Computed values

1. Ca4Zn4AsP3H4 [Cm]: r2SCAN mean distance from P to its 3 nearest neighbours 2.407 Å, mean distance from As to its 3 nearest neighbours 2.466 Å